{"formula": "Hf2TiGeO8", "sg": "Cmmm", "xc": "r²SCAN", "bulk elastic modulus [GPa]": 239}
{"formula": "monoclinic CuSnO2", "sg": "C2/m, No. 12", "case": "-1.5% biaxial strain in the (010) plane", "xc": "rVV10", "volume per atom [A^3/atom]": 17.1}
{"formula": "monoclinic N2SeS2O2", "sg": "C2/c, No. 15", "xc": "rev-vdW-DF2", "ΔEf [eV atom⁻¹]": -0.20}
{"formula": "Hf7AlC2N2", "sg": "Pmm2", "case": "+3% biaxial strain in the (001) plane", "xc": "r2SCAN-L", "DOS within ~0.4 eV of EF [states/eV per atom]": 0.495}